Computed values

At the r²SCAN level, a dilute Al dopant in D019 SnFe3 (remark: it replaces Sn; with a chemical potential of 0.0 eV for the replaced atom) shows a solution energy relative to the elemental solute of -0.62 eV.
According to r²SCAN, a dilute P dopant in divanadium carbide (P-3m1) (remark: it replaces C; with a chemical potential of -1.68 eV for the replaced atom) has a solution energy relative to the elemental solute of 0.23 eV.